We ran HSE06 + spin-orbit coupling on conduction electrons in tetragonal Ba3TiO5 in I4/mcm and found that its Seebeck coefficient (1e+18 cm⁻³ doping, 900 K) is -741 μV K⁻¹, its Seebeck coefficient (1e+19 cm⁻³ doping, 900 K) is -543 μV K⁻¹, its Seebeck coefficient (1e+20 cm⁻³ doping, 900 K) is -345 μV K⁻¹ and its Seebeck coefficient (1e+21 cm⁻³ doping, 900 K) is -149 μV K⁻¹.

When conduction electrons in orthorhombic Na2SiO3 (sodium metasilicate) in Cmc21 is calculated with HSE06 + spin-orbit coupling, the Seebeck coefficient (1e+18 cm⁻³ doping, 900 K) is -541 μV K⁻¹, the Seebeck coefficient (1e+19 cm⁻³ doping, 900 K) is -344 μV K⁻¹ and the Seebeck coefficient (1e+20 cm⁻³ doping, 900 K) is -161 μV K⁻¹.

When conduction electrons in tetragonal AgAlSe2 (silver aluminium selenide) in P42/m is calculated with r2SCAN + spin-orbit coupling, the Seebeck coefficient (1e+18 cm⁻³ doping, 900 K) is -602 μV K⁻¹, the Seebeck coefficient (1e+19 cm⁻³ doping, 900 K) is -405 μV K⁻¹, the Seebeck coefficient (1e+20 cm⁻³ doping, 900 K) is -223 μV K⁻¹ and the Seebeck coefficient (1e+21 cm⁻³ doping, 900 K) is -117 μV K⁻¹.

We ran HSE06 + spin-orbit coupling on electrons in MgZnSe2 in Pmn21 and found that its Seebeck coefficient (1e+18 cm⁻³ doping, 900 K) is -415 μV K⁻¹, its Seebeck coefficient (1e+19 cm⁻³ doping, 900 K) is -224 μV K⁻¹ and its Seebeck coefficient (1e+20 cm⁻³ doping, 900 K) is -79 μV K⁻¹.